| Crystal | Case | Functional | Result |
|---|---|---|---|
| transition state of the gas-phase protolysis Pt(acac)2 + (CH3)3CNH2 → Pt((CH3)3CNH)(acac) + Hacac | singlet path; Hacac: acetylacetone (enol), acac: acetylacetonate | ωB97X-D3(BJ) | length of the forming H–O bond 0.99 Å; Mayer bond order of the forming H-O bond 0.81 |
| the product complex of the gas-phase protolysis Ti(CH3CH(CH3)O)4 + HI → Ti(CH3CH(CH3)O)3I + CH3CH(CH3)OH | singlet | ωB97X-D3(BJ) | r_H–O (bond formed during the reaction) 0.97 Å; H-O Mayer bond order (bond formed by the reaction) 0.91 |
| transition state of the gas-phase protolysis Rh(C2H4)2(acac) + N2H4 → Rh(NH2NH)(C2H4)2 + Hacac | singlet path; Hacac: acetylacetone (enol), acac: acetylacetonate | ωB97X-D3(BJ) | length of the forming H–O bond 0.99 Å; Mayer bond order of the forming H-O bond 0.89 |
| product complex of the gas-phase protolysis Ni(acac)2 + HI → Ni(acac)I + Hacac | triplet; Hacac: acetylacetone (enol), acac: acetylacetonate | ωB97X-D3(BJ) | r_H–O (bond formed during the reaction) 1.00 Å; H-O Mayer bond order (bond formed by the reaction) 0.90 |